At the r2SCAN+rVV10 level, the reaction O-H* + O-Cu(acac)* → (O)2Cu* + Hacac (later ligand exchange; following O-H* + Cu(acac)2 → O-Cu(acac)* + Hacac; the grafted Cu is bonded to one O and one OH of the surface) on a-SiO2 surface, OH coverage 4.1 nm⁻² (A = 1.45 nm² per surface cell) (remark: may be largely strain; one patch of a glass that a learned potential made) shows a length of the newly formed Cu-O bond in the product of 1.82 Å.
At the r²SCAN level, Al on Ga's site next to a vacancy of Ga in InGaZnO4 (P2/m) (Ga and Zn ordered in rows, charge -3, C1 symmetry, further mode above the host's phonon bands: the only one, largest on an O with 1 Ga and 2 Zn as neighbours) shows a harmonic frequency ω of 735 cm⁻¹.
According to r2SCAN on r2SCAN+rVV10 geometries, a Mo atom (bonded to 6 F, and to O of the surface) of intact adsorbed MoF6 on hydroxylated anatase TiO2(001) surface (4.7 terminal OH/nm²) (adsorption density 0.78 nm⁻²) (remark: the real surface's full reconstruction is left out; at best metastable, as a reacted form is lower; less sure, as electrons probably drifted into a level that the hole pulls down) has a final-state partial charge on Mo from Bader analysis, including the charge of the core hole of 2.76 e and a number of electrons gained by the adsorbate on core-hole formation from Bader analysis, which overestimates the charge transfer of 0.69.
At the HSE06 on r2SCAN geometries level, an O atom (bonded to 1 Ga and 2 Zn; to 2 Ga and 1 Zn without the defect; 3.86 Å from the defect) at an O vacancy holding one H (charge +1; as H on metal; the missing O was bonded to 2 Ga and 1 Zn; nearest metals Ga at 2.0 Å, Ga at 2.0 Å, Zn at 2.6 Å, Ga at 3.1 Å and Ga at 3.3 Å) in amorphous Ga-Zn oxide (Ga:Zn = 5:1) (remark: such values missed their lab check; a learned potential made the glass) shows a ¹⁷O quadrupole coupling constant (C_Q) of 4.50 MHz.